When an orthorhombic (Pca2_1) Hf0.5Zr0.5O2(001) ferroelectric capacitor with Mo(110) electrodes at zero bias (8 cation planes thick, ordered alloy, bcc Mo strained to fit the film, abrupt single-domain model, polarization counted from cubic fluorite, with Sr in place of all the outermost cations and 1 O removed for each outermost cation at its top interface) is calculated with PBEsol with a finer k-mesh on r²SCAN+rVV10 geometries (remark: not checked against measurements), the energy difference between the polarities (polarized up minus down) is -0.21 J/m².
When a shorted capacitor of polar (Pca21) Hf0.5Zr0.5O2 (111) between Ir(111) electrodes (6 cation planes thick, ordered alloy, fcc Ir strained to fit the film, abrupt single-domain model, polarization counted from cubic fluorite, with 1/2 O removed for each outermost cation at its top interface) is calculated with PBEsol with a finer k-mesh on r²SCAN+rVV10 geometries (remark: not checked against measurements), the energy difference between the polarities (polarized up minus down) is 0.02 J/m².